ordered inverse spinel lithium iron(II) chloride; r2SCAN+U; m_e* (DOS) 12 mₑ; N_C (300 K) 1.1e+21 cm^-3; CB1–CB2 separation within the CBM spin channel 0.00 eV; hole effective mass 23 mₑ; hole DOS effective mass 20 mₑ; effective density of states for holes at room temperature 2.2e+21 cm^-3
Gd5O4(TeO3)2Cl3 in C2/m; r2SCAN; m_e* (DOS) 3.7 mₑ; N_C (300 K) 1.8e+20 cm^-3; CB1–CB2 separation within the CBM spin channel 0.04 eV; hole effective mass 2.4 mₑ; hole DOS effective mass 5.2 mₑ; effective density of states for holes at room temperature 3e+20 cm^-3
Na6CuF12 in R-3; r2SCAN; m_e* (DOS) 2.1 mₑ; N_C (300 K) 7.9e+19 cm^-3; CB1–CB2 separation within the CBM spin channel 0.35 eV; hole effective mass 6.6 mₑ; hole DOS effective mass 9.6 mₑ; effective density of states for holes at room temperature 7.5e+20 cm^-3
ReCO4N3H6 in P-1; r2SCAN+rVV10; m_e* (DOS) 10 mₑ; N_C (300 K) 8.5e+20 cm^-3; energy difference between the first and second conduction bands 0.02 eV; hole effective mass 5.7 mₑ; hole DOS effective mass 7.9 mₑ; effective density of states for holes at room temperature 5.6e+20 cm^-3
RbTi3NbO9 in Pmn2_1; r2SCAN; m_e* (DOS) 2.9 mₑ; N_C (300 K) 1.3e+20 cm^-3; energy difference between the first and second conduction bands 0.00 eV; hole effective mass 8.8 mₑ; hole DOS effective mass 11 mₑ; effective density of states for holes at room temperature 9e+20 cm^-3
Sr2ScPuO6 in P2_1/c; r2SCAN; m_e* (DOS) 27 mₑ; N_C (300 K) 3.4e+21 cm^-3; CB1–CB2 separation within the CBM spin channel 0.00 eV; energy separation to the opposite-spin conduction band minimum 0.40 eV; hole effective mass 8.7 mₑ; hole DOS effective mass 8.3 mₑ
C12H8Br2N4Ni in Fdd2; r2SCAN+rVV10; m_e* (DOS) 6.8 mₑ; N_C (300 K) 4.5e+20 cm^-3; CB1–CB2 separation within the CBM spin channel 0.00 eV; energy separation to the opposite-spin conduction band minimum 0.07 eV; hole effective mass 1.2 mₑ; hole DOS effective mass 2.6 mₑ
NaPbClF2 in Cmcm; r2SCAN; m_e* (DOS) 0.92 mₑ; N_C (300 K) 2.2e+19 cm^-3; energy difference between the first and second conduction bands 0.51 eV; hole effective mass 2.6 mₑ; hole DOS effective mass 6.7 mₑ; effective density of states for holes at room temperature 4.4e+20 cm^-3
C6H8F5NS in P-1; r2SCAN+rVV10; m_e* (DOS) 7.8 mₑ; N_C (300 K) 5.5e+20 cm^-3; energy difference between the first and second conduction bands 0.19 eV; hole effective mass 43 mₑ; hole DOS effective mass 17 mₑ; effective density of states for holes at room temperature 1.7e+21 cm^-3
K2PbSnCl6 in R3; r2SCAN+rVV10; m_e* (DOS) 4.8 mₑ; N_C (300 K) 2.6e+20 cm^-3; energy difference between the first and second conduction bands 0.00 eV; hole effective mass 0.90 mₑ; hole DOS effective mass 0.86 mₑ; effective density of states for holes at room temperature 2e+19 cm^-3
Eu2Re6S11 in R-3c; r2SCAN; m_e* (DOS) 5.7 mₑ; N_C (300 K) 3.4e+20 cm^-3; CB1–CB2 separation within the CBM spin channel 0.00 eV; energy separation to the opposite-spin conduction band minimum 0.06 eV; hole DOS effective mass 22 mₑ; effective density of states for holes at room temperature 2.6e+21 cm^-3
C20H16N4O16Yb2 in P-1; r2SCAN+rVV10; m_e* (DOS) 23 mₑ; N_C (300 K) 2.7e+21 cm^-3; CB1–CB2 separation within the CBM spin channel 2.97 eV; hole effective mass 6.0 mₑ; in-plane hole effective mass m*_h,∥ 4.0 mₑ; hole DOS effective mass 6.1 mₑ
Li2Ca2IrO6 in C2/m; r2SCAN; m_e* (DOS) 13 mₑ; N_C (300 K) 1.2e+21 cm^-3; CB1–CB2 separation within the CBM spin channel 0.02 eV; hole effective mass 12 mₑ; hole DOS effective mass 9.2 mₑ; effective density of states for holes at room temperature 7e+20 cm^-3
K2Cu3RuF12 in C2; r2SCAN; m_e* (DOS) 14 mₑ; N_C (300 K) 1.4e+21 cm^-3; CB1–CB2 separation within the CBM spin channel 0.00 eV; hole effective mass 36 mₑ; hole DOS effective mass 13 mₑ; effective density of states for holes at room temperature 1.2e+21 cm^-3
Rb3LiTh2S6 in C2/m; r2SCAN+rVV10; m_e* (DOS) 1.8 mₑ; N_C (300 K) 6.2e+19 cm^-3; energy difference between the first and second conduction bands 0.19 eV; hole effective mass 3.0 mₑ; hole DOS effective mass 10 mₑ; effective density of states for holes at room temperature 8.5e+20 cm^-3
Mg3Fe2O5 in P-1; r2SCAN+U; m_e* (DOS) 0.39 mₑ; N_C (300 K) 6e+18 cm^-3; CB1–CB2 separation within the CBM spin channel 0.26 eV; hole effective mass 13 mₑ; hole DOS effective mass 16 mₑ; effective density of states for holes at room temperature 1.6e+21 cm^-3